Computed values

We ran r²SCAN on YBC (P-6m2) (remark: doubtful: the cell and its end members may not have kept one structure) and found that its mixing energy relative to YB<sub>2</sub> and YC<sub>2</sub> in the P6/mmm structure is -85.36 meV/atom.